DFT results

## orthorhombic TiRuO₄ [Cmmm, No. 65], (010) surface plane
DFT-r2SCAN results
E_surf: 0.9 J/m^2

## orthorhombic Co₃Ga₂Ge₂ [Immm, No. 71], (011) surface plane
DFT-r2SCAN results
E_surf: 1.3 J/m^2